Task: estimate the RPA@r2SCAN result for Zr4N in Pm-3m.
Answer: formation energy -0.74 eV/atom

Q: What does optPBE-vdW give for trigonal calcium lead tin oxide Ca₃PbSn₂O₉ in No. 164 (remark: doubtful: it includes the strain energy of another functional's geometry)?
A: The formation energy is -2.06 eV/atom.

Q: What does GGA-PBEsol give for tetragonal BaCa₄P₂Sb₂Sr in No. 107?
A: The formation energy is -1.01 eV/atom.

Q: What does HSE give for rhombohedral AsGa₅N₃P in No. 160 (remark: doubtful: it includes the strain energy of another functional's geometry)?
A: The formation energy is -0.23 eV/atom.

Task: estimate the LAK result for Pb7Si in P-4m2.
Answer: formation energy 0.20 eV/atom

Q: What does PET-OMAD-S (machine-learned potential) give for In3Ga2AsSb4 in R3m?
A: The formation energy is -0.10 eV/atom.

Task: estimate the HSE result for monoclinic Co-Fe-Ni compound Co₂Fe₅Ni₅ in No. 12 (remark: doubtful: it includes the strain energy of another functional's geometry).
Answer: formation energy -0.16 eV/atom

Q: What does MACE-MPA-0 (machine-learned potential) give for monoclinic beryllium mercury zinc sulfide Be₂HgZnS₄ in No. 8?
A: The formation energy is -0.66 eV/atom.

Q: What does OFR2 give for trigonal BiBrSe in No. 156 (remark: doubtful: it includes the strain energy of another functional's geometry)?
A: The formation energy is -0.68 eV/atom.

Task: estimate the r²SCAN result for trigonal hafnium tin oxide HfSn₂O₆ in No. 162.
Answer: formation energy -2.48 eV/atom

Task: estimate the r2SCAN+D3(BJ) result for monoclinic C₇H₆P₂ in No. 4.
Answer: formation energy 0.04 eV/atom

Task: estimate the PBEsol+D3(BJ) result for rhombohedral As₄Ga₆InP₃ in No. 160 (remark: doubtful: it includes the strain energy of another functional's geometry).
Answer: formation energy -0.27 eV/atom

Task: estimate the LDA result for tetragonal barium rhodium boride BaRh₂B₂ in No. 139.
Answer: formation energy -0.54 eV/atom

Q: What does HSE give for orthorhombic niobium tungsten hafnium oxide Nb₂WHfO₈ in No. 65?
A: The formation energy is -2.58 eV/atom.

Q: What does MS1 give for Ti3Cr2C2N3 in I4mm (remark: doubtful: it includes the strain energy of another functional's geometry)?
A: The formation energy is -0.99 eV/atom.

Task: estimate the LDA result for monoclinic SSb₄SeTe₄ in No. 8 (remark: doubtful: it includes the strain energy of another functional's geometry).
Answer: formation energy -0.14 eV/atom

Q: What does GGA-PBEsol give for tetragonal Sr-Ir-Pt-Al compound Sr₂IrPt₃Al₄ in No. 115?
A: The formation energy is -0.90 eV/atom.

Q: What does r2SCAN+rVV10 give for Ga2Te5 in Cmc21?
A: The formation energy is -0.28 eV/atom.

Task: estimate the HSE result for LaZnGa2Al4 in P4/mmm (remark: doubtful: it includes the strain energy of another functional's geometry).
Answer: formation energy -0.32 eV/atom

Q: What does r²SCAN give for trigonal tungsten molybdenum nitride WMo₅N₃ in No. 156?
A: The formation energy is -0.28 eV/atom.

Q: What does LDA give for monoclinic AsAu₂Cs₂PRb₂ in No. 6 (remark: doubtful: it includes the strain energy of another functional's geometry)?
A: The formation energy is -0.53 eV/atom.

Task: estimate the GGA-PBEsol result for orthorhombic Ti-Rh-Cu compound Ti₄RhCu in No. 65.
Answer: formation energy -0.36 eV/atom

Task: estimate the r2SCAN-L result for HfPt8 in I4/mmm.
Answer: formation energy -0.53 eV/atom

Q: What does GGA-PBEsol give for Cd3ZnS3Te in Amm2?
A: The formation energy is -0.40 eV/atom.

Task: estimate the GGA-PBEsol result for Sc2Ni4SiGeC2 in Amm2.
Answer: formation energy -0.48 eV/atom

Q: What does rSCAN give for ZnMg5Se4Te2 in P3m1 (remark: doubtful: it includes the strain energy of another functional's geometry)?
A: The formation energy is -1.19 eV/atom.

Task: estimate the r²SCAN result for tetragonal Co₂Hf₂InIr₂Si in No. 115.
Answer: formation energy -0.43 eV/atom

Task: estimate the PET-MAD-S 1.6 (machine-learned potential) result for rhombohedral zirconium selenide Zr₂Se₃ in No. 148.
Answer: formation energy -1.60 eV/atom

Q: What does LDA give for Fe2ZnAl in I4/mmm (spins ferromagnetic) (remark: doubtful: it includes the strain energy of another functional's geometry)?
A: The formation energy is -0.11 eV/atom.

Q: What does HSE give for Cd4Pb3S6Se in R3m (remark: doubtful: it includes the strain energy of another functional's geometry)?
A: The formation energy is -0.56 eV/atom.

Task: estimate the SCAN+rVV10 result for tetragonal Au-Cu-Al compound AuCu₂Al in No. 123.
Answer: formation energy -0.35 eV/atom

Q: What does LDA give for Y2Li2In in P4/mbm (remark: doubtful: it includes the strain energy of another functional's geometry)?
A: The formation energy is -0.16 eV/atom.